When the reaction SiPh(OMe)3 → C9H13O3Si* + H* (by C-H scission; SiPh(OMe)3 = trimethoxy(phenyl)silane) on bare Cu(111) (1.48 nm² cell, gas at 10 Pa) is calculated with transition-state theory on rev-vdW-DF2//r²SCAN+rVV10 (remark: this method missed its lab check on sticking probabilities; assumes that the H is carried off), the log10 of the net turnover frequency in s⁻¹ at 150 °C, neglecting competing reactions is -7.6, the log10 of the net turnover frequency in s⁻¹ at 250 °C, neglecting competing reactions is -6.6, the log10 of the net turnover frequency in s⁻¹ at 350 °C, neglecting competing reactions is -5.9 and the log10 of the net turnover frequency in s⁻¹ at 450 °C, neglecting competing reactions is -5.3.
When an In atom (bonded to 5 O; 3.82 Å from the defect) at interstitial H (charge -1; as a hydroxyl; nearest metals In at 2.6 Å, In at 2.6 Å, Zn at 2.7 Å, Zn at 2.8 Å and Zn at 3.0 Å) in amorphous oxide with a metal composition of In:Ga:Zn = 2:1:2 is calculated with r²SCAN (remark: such values missed their lab check, which had only other elements; a learned potential made the glass; it may ionize in a larger cell; metals trap two of the electrons, and in HSE06 such forms are almost never as stable as charge +1; includes a lasting rearrangement of the glass), the quadrupole coupling constant C_Q of ¹¹⁵In is 231 MHz and the electric field gradient asymmetry parameter is 0.66.
We ran r²SCAN+rVV10 on bis(cyclopentadienyl)ruthenium adsorbed on a full inhibitor layer of butylphosphonic acid (bound by BuPO3H2 + OH* → PC4H10O3* + H2O; 3.4 per nm²), less one molecule per cell, on a-SiO2 slab with 4.1 surface OH per nm² (slab cell with a surface area of 1.45 nm²) (remark: not checked against measurements; one patch of a glass that a learned potential made; the slab has a lower form) and found that its molecular adsorption energy, E(surface + molecule) − E(surface) − E(molecule) is -0.91 eV.
When the reaction MoO2Cl2 → MoO2Cl* + Cl* at a full inhibitor layer of acetylacetone (enol) (bound by Hacac + OH* → C5H7O2* + H2O; 3.3 per nm²), less one molecule per cell, on amorphous HfO2 with 6.7 OH per nm² (1.19 nm² cell) is calculated with r²SCAN+rVV10 (remark: not checked against measurements; from a constrained structure, not a true saddle; one patch of a glass that a learned potential made; the top may be a constrained point on the way into the layer), the transition-state level, with the zero of energy at the separated reactants is 0.05 eV and the change in transition-state energy on inhibition, inhibited minus uninhibited, most favourable site on each surface is 1.79 eV.
When the gas-phase reaction Sc(OH)3 → Sc(OH)2 + OH is calculated with ωB97M-V//PBE0-D3(BJ) (remark: not checked against measurements), the bond dissociation enthalpy (BDE) at 298 K is 527.0 kJ mol⁻¹, the reaction Gibbs free energy at 298 K and 1 bar is 486 kJ mol⁻¹, the reaction Gibbs free energy at 500 K and 1 bar is 457 kJ mol⁻¹ and the reaction Gibbs free energy at 700 K and 1 bar is 430 kJ mol⁻¹.
We ran r²SCAN ΔSCF on r²SCAN+rVV10 geometries on a surface O atom (bonded to Si, and to Hf of the adsorbate; accepting an H bond from N; 0.1 Å above the adsorbate-free surface's top heavy atom) beside reacted Hf(NMe2)4 (turned into C8H25HfN4 (with H from the slab, on O)) on (0001) surface of β-Si3N4 with OH and NH coverages of 6.0 and 6.0 nm⁻² (0.67 nm⁻² coverage) (remark: its lab check passed, but had no case like this; the surface is metastable, as it has a lower form; other products may be lower) and found that its oxygen 1s ionisation energy referred to the adsorbate-free surface's vacuum level after calibration against a single measured line is 535.75 eV.
When the reaction cyclo[C(CH2CH3)CH2CH2CHCH]* → EtCpH* + H* on Rh(211) (EtCpH: 1-ethylcyclopentadiene) is calculated with harmonic transition-state theory on rev-vdW-DF2 (remark: this method missed its lab check on barriers), the decadic logarithm of the forward rate coefficient in s⁻¹ at 200 °C is 12.0, the decadic logarithm of the forward rate coefficient in s⁻¹ at 300 °C is 12.1, the decadic logarithm of the forward rate coefficient in s⁻¹ at 400 °C is 12.2 and the log10(k_rev/s⁻¹) at 300 °C, per site at unit coverages is 7.0.
We ran r²SCAN on H interstitial in low-density amorphous InGaZnO4 (5.24 g/cm³) (E_F at CBM, ½H2 as reference state, 168-atom structure no. 8) (remark: a learned potential made the glass; not checked against measurements) and found that its formation energy E^f[X^q] of the lowest-energy site, q = +1 is -1.29 eV and its ΔE_f(q = -1) at the lowest-energy site, with q = -1 limited to the hydride is 0.67 eV.
When the gas-phase reaction SiF3(NEtMe) → SiF3(NHMe) + C2H4 is calculated with CCSD(T)//PBE0-D3(BJ) (remark: not checked against measurements), the 298 K reaction enthalpy is 73.5 kJ mol⁻¹.
When SiCl2N(C(CH3)(NCH(CH3)2))(CH(CH3)2)* on CoSi2(111) (Si termination) is calculated with RPBE//rev-vdW-DF2 (remark: the same calculation in rev-vdW-DF2 missed its lab check), the ΔE_form against gas-phase CH4, NH3, SiH4, HCl and H2 is 6.97 eV.
When the gas-phase reaction Mn(MeCp)(CO)3 + NH3 → Mn(NH2)(CO)3 + MeCpH is calculated with PBE0-D3(BJ) (remark: not checked against measurements), the 298 K reaction enthalpy is 240.2 kJ mol⁻¹ and the molar reaction entropy Δ_rS_m at 298 K and 1 bar is 53 J/(mol K).
We ran rev-vdW-DF2//r²SCAN+rVV10 on the reaction [C4H9S]* + CoCp(CO)2 → C5H5* + [C4H9S]Co(CO)2 (CoCp(CO)2 = dicarbonyl(cyclopentadienyl)cobalt) at a full inhibitor layer of butanethiol (bound by BuSH → C4H9S* + ½ H2; 5.7 per nm²) on clean (0001) facet of Ru (slab cell with a surface area of 1.57 nm²) (remark: not checked against measurements; other bonds change too) and found that its reaction energy from the separated reactants to the separated products is 2.39 eV.